{"compound": "aqueous Si(OH)3-OSi(OH)3 + HF reaction (Si–O cleavage, SiO2 cluster model)", "system": "no additional explicit waters, 1 M etchant, associative pathway", "method": "PBE0-D3(BJ)/SMD//B3LYP-D4", "remark": "this method missed its lab check; the change with temperature is unreliable", "log10(k_Eyring/s⁻¹) per bond at 80 °C with 1 mol/L etchant": -2.0}
{"compound": "Si-N cleavage reaction in silicon nitride wet etching by aqueous H2PO4⁻ (model cluster Si(NHSiH3)(NH2)2-NH2)", "system": "with 3 extra explicit water molecules and 1 M etchant, via an associative route", "method": "LC-ωPBE-D3(BJ)/SMD//B3LYP-D4", "remark": "this method missed its lab check; the change with temperature is unreliable; ωB97M-V's Si-N barriers are far below those from measured etch rates", "log10(k_Eyring/s⁻¹) per bond at 80 °C with 1 mol/L etchant": 7.8, "log10(k_Eyring/s⁻¹) per bond at 160 °C with 1 mol/L etchant": 6.9}
{"compound": "aqueous cleavage of the Sn-O bond of Sn(CH3)2(OH)-OSn(OH)2CH3 (a cluster model of a tin-oxo resist) by HF with H3O⁺", "system": "route starting with metal binding of the new group, in 1 M pre-associated etchant with 3 extra explicit solvent waters", "method": "LC-ωPBE-D3(BJ)/SMD//B3LYP-D4", "remark": "this method missed its lab check; the change with temperature is unreliable; a lower path may exist; the metal has fewer neighbors than in many solids, so may react far more easily than its film; the metal may hold too few waters; ωB97M-V's barriers on metals are below measured ones; forms with a further bridge, which can be much lower, were left out", "log10(k_Eyring/s⁻¹) per bond at 80 °C with 1 mol/L pre-associated etchant": 7.7}
{"compound": "the aqueous cleavage of the Si-H bond of Si(OH)3-H by water (helped by H3PO4)", "system": "3 further explicit waters, etchant at 1 mol/L, associative path", "method": "r²SCAN-D4/SMD//B3LYP-D4", "remark": "this method missed its lab check; the change with temperature is unreliable", "log10(k_Eyring/s⁻¹) per bond at 80 °C with 1 mol/L etchant": -0.6, "log10(k_Eyring/s⁻¹) per bond at 160 °C with 1 mol/L etchant": 0.1}
{"compound": "Si-O bond breaking by HF2⁻(aq) in SiO2 modeled as a SiF3-OSi(OH)3 cluster", "system": "no additional explicit waters, 1 M etchant, associative pathway", "method": "LC-ωPBE-D3(BJ)/SMD//B3LYP-D4", "remark": "this method missed its lab check; the change with temperature is unreliable; with so few waters the barrier may be far off", "log10(k_Eyring/s⁻¹) per bond at 80 °C with 1 mol/L etchant": 4.2}
{"compound": "aqueous Ga(OH)2(H2O)-PH2 + H3PO4 reaction (Ga–P cleavage, GaP cluster model)", "system": "with 3 extra explicit water molecules and 1 M etchant, route where the new group first attaches to the metal", "method": "PBE0-D3(BJ)/SMD//B3LYP-D4", "remark": "this method missed its lab check; the metal has fewer neighbors than in many solids, so may react far more easily than its film; the metal may hold too few waters; ωB97M-V's barriers on metals are below measured ones", "log10(k_Eyring/s⁻¹) per bond at 25 °C with 1 mol/L etchant": 1.9}
{"compound": "NH3-mediated Si–N bond cleavage in the Si(OH)3-NH2 cluster model of SiN_x in water", "system": "with 3 extra explicit water molecules and 1 M etchant, via an associative route", "method": "r²SCAN-D4/SMD//B3LYP-D4", "remark": "this method missed its lab check; the change with temperature is unreliable; ωB97M-V's Si-N barriers are far below those from measured etch rates", "log10(k_Eyring/s⁻¹) per bond at 80 °C with 1 mol/L etchant": 5.0}
{"compound": "the aqueous cleavage of the Si-O bond of Si(OSiH3)(OH)F-OSiH3 (a cluster model of SiO2) by HF with HCl", "system": "3 further explicit waters, etchant at 1 mol/L, its parts already together, associative path", "method": "PBE0-D3(BJ)/SMD//B3LYP-D4", "remark": "this method missed its lab check; the change with temperature is unreliable", "log10(k_Eyring/s⁻¹) per bond at 80 °C with 1 mol/L pre-associated etchant": 2.9}
{"compound": "aqueous Sc(OH)2(H2O)-OSc(OH)2(H2O) + HF reaction (Sc–O cleavage, Sc2O3 cluster model)", "system": "with 3 extra explicit water molecules and 1 M etchant, route where the new group first attaches to the metal", "method": "PBE0-D3(BJ)/SMD//B3LYP-D4", "remark": "this method missed its lab check; the change with temperature is unreliable; the metal has fewer neighbors than in many solids, so may react far more easily than its film; the metal may hold too few waters; ωB97M-V's barriers on metals are below measured ones; forms with a further bridge, which can be much lower, were left out", "log10(k_Eyring/s⁻¹) per bond at 80 °C with 1 mol/L etchant": 7.8}
{"compound": "aqueous cleavage of the Si-O bond of Si(OH)3-OGe(OH)3 (a cluster model of SiGe's oxide) by HO2⁻ (keeping its O-O bond)", "system": "with 3 extra explicit water molecules and 1 M etchant, via an associative route", "method": "PBE0-D3(BJ)/SMD//B3LYP-D4", "remark": "this method missed its lab check; the change with temperature is unreliable", "log10(k_Eyring/s⁻¹) per bond at 80 °C with 1 mol/L etchant": 4.0}
{"compound": "the aqueous cleavage of the V-O bond of VO(OH)2-OVO(OH)2 (a cluster model of V2O5) by H2O2 (keeping its O-O bond)", "system": "3 further explicit waters, etchant at 1 mol/L, a path on which the metal first binds the new group", "method": "PBE0-D3(BJ)/SMD//B3LYP-D4", "remark": "this method missed its lab check; the change with temperature is unreliable; the metal has fewer neighbors than in many solids, so may react far more easily than its film; the metal may hold too few waters; ωB97M-V's barriers on metals are below measured ones; forms with a further bridge, which can be much lower, were left out", "log10(k_Eyring/s⁻¹) per bond at 80 °C with 1 mol/L etchant": 4.5}
{"compound": "the aqueous oxidation of the Cd-Te bond of Cd(OH)(H2O)2-TeH (a cluster model of CdTe) by Br2", "system": "3 further explicit waters, etchant at 1 mol/L, multistep oxidation", "method": "PBE0-D3(BJ)/SMD//B3LYP-D4", "remark": "this method missed its lab check; the change with temperature is unreliable; rough, as its top isn't a saddle; the metal has fewer neighbors than in many solids, so may react far more easily than its film; the metal may hold too few waters; ωB97M-V's barriers on metals are below measured ones", "log10(k_Eyring/s⁻¹) per bond at 80 °C with 1 mol/L etchant": 10.3}